Simulation summary

Calculations on the neutral Se_{S} defect (site 2 of 2) in TiSn₃S₂Se₆ [#156] (relative to the pure elements, supercell of 36 atoms) with DFT (LDA) (remark: doubtful: it includes the strain energy of another functional's geometry) yield a formation energy of 0.19 eV.
Calculations on the Ti_{Nb} defect in Ta₂NbWC₃ [#160] (1 in every 4 substituted) with DFT-PBEsol yield a substitution energy of -0.71 eV.
With optPBE-vdW, we obtain for Be₃ZnTe₂S₂ [#35] a bulk modulus of 64 GPa.
Calculations on a neutral Ca vacancy (next to 4 Ca and 12 Pd) in Ca3MgPd8 [P1] (36-atom cell, from the pure elements) with DFT-PBEsol yield a formation energy of 2.58 eV.